formula & case & functional & remark & result \\
\hline
a-InGaZnO$_{4}$ at a low density of 5.53 g/cm³ & Zn atom (neighbours O at 1.91, 1.91, 1.93 and 2.09 Å; nearest metal Zn at 2.87 Å; 2.53 Å from the defect) at interstitial H (charge 0; as H on metal; nearest metals Zn at 1.8 Å, In at 2.4 Å, Zn at 2.5 Å, In at 2.9 Å and Ga at 3.2 Å) & HSE06 on r2SCAN geometries & a learned potential made the glass; this form is never the stable one in HSE06 & integrated s spin density within the atom's PAW sphere -0.002 electrons; α minus β p-electron population in the atom's PAW sphere -0.002 electrons; d-orbital spin population in the atom's PAW sphere 0.001 electrons \\
amorphous indium gallium zinc oxide with an atomic ratio of In:Ga:Zn = 1:3:6 & O atom (neighbours Ga at 1.86 Å (which has 3 O), Zn at 1.95 Å (4 O), Zn at 1.99 Å (4 O), Zn at 2.20 Å (5 O); 2.77 Å from the defect) at an O vacancy (charge +1; the missing O was bonded to 1 Ga and 2 Zn; nearest metals Ga at 1.6 Å, Zn at 1.7 Å, Zn at 2.6 Å, Ga at 3.0 Å and Zn at 3.7 Å) & DFT (r2SCAN) & a learned potential made the glass; this form is never the stable one in HSE06 & integrated s spin density within the atom's PAW sphere 0.004 electrons; α minus β p-electron population in the atom's PAW sphere 0.068 electrons \\
amorphous indium gallium zinc oxide with an atomic ratio of In:Ga:Zn = 1:1:4 & Zn atom (neighbours O at 1.86, 1.96 and 2.13 Å; H at 1.67 Å; nearest metal Ga at 2.68 Å; 1.67 Å from the defect) at interstitial H (charge 0; as H on metal; nearest metals Zn at 1.7 Å, Zn at 1.7 Å, Zn at 3.3 Å, Ga at 3.4 Å and In at 3.5 Å) & DFT (r2SCAN) & a learned potential made the glass; the structure isn't a minimum in HSE06; this form is never the stable one in HSE06 & integrated s spin density within the atom's PAW sphere -0.001 electrons; α minus β p-electron population in the atom's PAW sphere 0.023 electrons; d-orbital spin population in the atom's PAW sphere 0.042 electrons \\
amorphous In-Ga-Zn oxide (In:Ga:Zn = 1:4:1) & H atom (nearest O at 0.995 and 2.49 Å; its O has Zn at 1.89 Å (which has 4 O), Ga at 2.03 Å (5 O), Ga at 2.29 Å (5 O)) at interstitial H (charge 0; as a hydroxyl; nearest metals Ga at 2.1 Å, Ga at 2.4 Å, Zn at 2.4 Å, Ga at 2.6 Å and Ga at 3.3 Å) & HSE06 on r2SCAN geometries & a learned potential made the glass; it may ionize in a larger cell; this form is never the stable one in HSE06 & integrated s spin density within the atom's PAW sphere -0.001 electrons \\
Ga$_{2}$O$_{3}$ with an amorphous structure & Ga atom (neighbours O at 1.82, 1.86, 1.86 and 1.87 Å; nearest metal Ga at 3.11 Å; 4.95 Å from the defect) at an O vacancy holding one H (charge 0; as H on metal; the missing O was bonded to 3 Ga; nearest metals Ga at 1.1 Å, Ga at 1.8 Å, Ga at 3.0 Å, Ga at 3.5 Å and Ga at 3.7 Å) & LAK on r2SCAN geometries & a learned potential made the glass; this form is never the stable one in HSE06 & integrated s spin density within the atom's PAW sphere 0.001 electrons; α minus β p-electron population in the atom's PAW sphere 0.001 electrons; d-orbital spin population in the atom's PAW sphere 0.000 electrons \\
amorphous In-Zn oxide (In:Zn = 2:1) & In atom (neighbours O at 2.13, 2.17, 2.18 and 2.18 Å; nearest metal Zn at 3.11 Å; 2.03 Å from the defect) with the most spin in its sphere at an O vacancy holding one H (charge 0; as H on metal; the missing O was bonded to 2 In and 1 Zn; nearest metals In at 2.0 Å, In at 2.0 Å, Zn at 3.0 Å, Zn at 3.3 Å and In at 3.7 Å) & DFT (r2SCAN) & a learned potential made the glass; it may ionize in a larger cell; this form is never the stable one in HSE06 & integrated s spin density within the atom's PAW sphere 0.143 electrons; α minus β p-electron population in the atom's PAW sphere 0.089 electrons; d-orbital spin population in the atom's PAW sphere 0.002 electrons \\
amorphous In-Ga-Zn oxide (In:Ga:Zn = 3:1:1) & In atom (neighbours O at 2.08, 2.13, 2.14 and 2.15 Å; nearest metal Ga at 3.08 Å; 1.92 Å from the defect) at an O vacancy (charge +1; the missing O was bonded to 4 In; nearest metals In at 1.9 Å, In at 2.1 Å, In at 2.3 Å, In at 2.8 Å and Zn at 3.8 Å) & DFT (r2SCAN) & a learned potential made the glass; the structure isn't a minimum in HSE06; this form is never the stable one in HSE06 & integrated s spin density within the atom's PAW sphere 0.029 electrons; α minus β p-electron population in the atom's PAW sphere 0.029 electrons; d-orbital spin population in the atom's PAW sphere 0.012 electrons \\
amorphous In-Ga-Zn oxide (In:Ga:Zn = 2:3:1) & In atom (neighbours O at 2.10, 2.11, 2.16, 2.18 and 2.22 Å; nearest metal Ga at 3.14 Å; 2.83 Å from the defect) at interstitial H (charge 0; as H on metal; nearest metals Zn at 1.9 Å, Zn at 1.9 Å, In at 2.8 Å, In at 3.0 Å and Ga at 3.2 Å) & DFT (r2SCAN) & a learned potential made the glass; this form is never the stable one in HSE06 & integrated s spin density within the atom's PAW sphere -0.001 electrons; α minus β p-electron population in the atom's PAW sphere -0.001 electrons; d-orbital spin population in the atom's PAW sphere 0.001 electrons \\
amorphous indium gallium zinc oxide with an atomic ratio of In:Ga:Zn = 1:1:2 & O atom (neighbours In at 2.13 Å (which has 4 O), In at 2.28 Å (6 O), In at 2.31 Å (6 O), In at 2.35 Å (5 O); 2.76 Å from the defect) at an O vacancy (charge +1; the missing O was bonded to 2 In and 2 Zn; nearest metals Zn at 2.0 Å, In at 2.1 Å, In at 2.3 Å, Zn at 2.4 Å and In at 3.2 Å) & DFT (r2SCAN) & a learned potential made the glass; this form is never the stable one in HSE06 & integrated s spin density within the atom's PAW sphere 0.006 electrons; α minus β p-electron population in the atom's PAW sphere 0.047 electrons \\
amorphous indium gallium zinc oxide with an atomic ratio of In:Ga:Zn = 5:1:6 & O atom (neighbours Ga at 1.80 Å (which has 3 O), Zn at 2.10 Å (4 O), In at 2.32 Å (6 O), In at 2.34 Å (6 O); 2.58 Å from the defect) at an O vacancy (charge +1; the missing O was bonded to 1 In, 1 Ga and 2 Zn; nearest metals Ga at 1.7 Å, Zn at 1.8 Å, Zn at 2.0 Å, In at 2.6 Å and Zn at 3.3 Å) & LAK on r2SCAN geometries & a learned potential made the glass; this form is never the stable one in HSE06 & integrated s spin density within the atom's PAW sphere 0.003 electrons; α minus β p-electron population in the atom's PAW sphere 0.053 electrons \\
amorphous oxide of Ga and Zn in the atomic ratio 2:1 & Zn atom (neighbours O at 1.89, 1.94 and 1.97 Å; H at 1.75 and 1.83 Å; nearest metal Ga at 2.73 Å; 1.75 Å from the defect) at an O vacancy holding two H (charge +1; as two H on metals; the missing O was bonded to 2 Ga and 1 Zn; nearest metals Zn at 1.8 Å, Ga at 1.9 Å, Ga at 2.2 Å, Ga at 3.0 Å and Ga at 3.3 Å) & HSE06 on r2SCAN geometries & a learned potential made the glass; the structure isn't a minimum in HSE06; this form is never the stable one in HSE06 & integrated s spin density within the atom's PAW sphere -0.010 electrons; α minus β p-electron population in the atom's PAW sphere -0.006 electrons; d-orbital spin population in the atom's PAW sphere 0.058 electrons \\
amorphous oxide of In and Ga in the atomic ratio 1:2 & Ga atom (neighbours O at 1.82, 1.88, 1.90 and 1.93 Å; H at 2.04 Å; nearest metal Ga at 2.87 Å; 2.04 Å from the defect) at interstitial H (charge 0; as H on metal; nearest metals Ga at 2.0 Å, Ga at 2.7 Å, Ga at 2.8 Å, Ga at 3.0 Å and Ga at 3.1 Å) & DFT (r2SCAN) & a learned potential made the glass; this form is never the stable one in HSE06 & integrated s spin density within the atom's PAW sphere -0.006 electrons; α minus β p-electron population in the atom's PAW sphere 0.005 electrons; d-orbital spin population in the atom's PAW sphere 0.019 electrons \\
amorphous oxide of Ga and Zn in the atomic ratio 1:1 & H atom (neighbours Zn at 1.67 Å (which has 3 O), Zn at 1.90 Å (4 O); nearest O at 2.24 and 2.54 Å) at interstitial H (charge 0; as H on metal; nearest metals Zn at 1.7 Å, Zn at 1.9 Å, Ga at 3.1 Å, Zn at 3.4 Å and Ga at 3.6 Å) & LAK on r2SCAN geometries & a learned potential made the glass; the structure isn't a minimum in HSE06; this form is never the stable one in HSE06 & integrated s spin density within the atom's PAW sphere 0.179 electrons \\
amorphous oxide of In and Zn in the atomic ratio 1:3 & In atom (neighbours O at 2.06, 2.08, 2.10, 2.19 and 2.27 Å; nearest metal Zn at 3.07 Å; 4.53 Å from the defect) at interstitial H (charge 0; as H on metal; nearest metals Zn at 1.7 Å, Zn at 2.1 Å, Zn at 2.8 Å, Zn at 3.0 Å and Zn at 3.1 Å) & DFT (r2SCAN) & a learned potential made the glass; the structure isn't a minimum in HSE06; this form is never the stable one in HSE06 & integrated s spin density within the atom's PAW sphere -0.001 electrons; α minus β p-electron population in the atom's PAW sphere 0.000 electrons; d-orbital spin population in the atom's PAW sphere 0.001 electrons \\
amorphous In-Ga-Zn oxide (In:Ga:Zn = 1:3:2) & Ga atom (neighbours O at 1.84, 1.84 and 1.87 Å; nearest metal Zn at 2.79 Å; 1.93 Å from the defect) with the most spin in its sphere at an O vacancy holding one H (charge 0; as H on metal; the missing O was bonded to 2 Ga and 1 Zn; nearest metals Zn at 1.4 Å, Ga at 1.9 Å, Ga at 2.3 Å, Zn at 3.1 Å and Zn at 3.7 Å) & DFT (r2SCAN) & a learned potential made the glass; this form is never the stable one in HSE06 & integrated s spin density within the atom's PAW sphere 0.072 electrons; α minus β p-electron population in the atom's PAW sphere 0.107 electrons; d-orbital spin population in the atom's PAW sphere 0.008 electrons \\
amorphous indium gallium zinc oxide with an atomic ratio of In:Ga:Zn = 4:1:1 & O atom (neighbours In at 2.12 Å (which has 5 O), In at 2.20 Å (5 O), In at 2.20 Å (6 O), In at 2.22 Å (6 O); 3.11 Å from the defect) at an O vacancy (charge +1; the missing O was bonded to 4 In; nearest metals In at 2.2 Å, In at 2.3 Å, In at 2.5 Å, In at 2.7 Å and Ga at 3.3 Å) & LAK on r2SCAN geometries & a learned potential made the glass; it may ionize in a larger cell; this form is never the stable one in HSE06 & integrated s spin density within the atom's PAW sphere 0.008 electrons; α minus β p-electron population in the atom's PAW sphere 0.052 electrons \\
amorphous oxide of In and Ga in the atomic ratio 2:1 & In atom (neighbours O at 2.06, 2.08, 2.14, 2.25 and 2.38 Å; nearest metal In at 3.19 Å; 2.09 Å from the defect) at an O vacancy (charge +1; the missing O was bonded to 4 In; nearest metals In at 2.1 Å, In at 2.1 Å, In at 2.4 Å, In at 2.4 Å and Ga at 3.8 Å) & LAK on r2SCAN geometries & a learned potential made the glass; it may ionize in a larger cell & integrated s spin density within the atom's PAW sphere 0.034 electrons; α minus β p-electron population in the atom's PAW sphere 0.038 electrons; d-orbital spin population in the atom's PAW sphere 0.012 electrons \\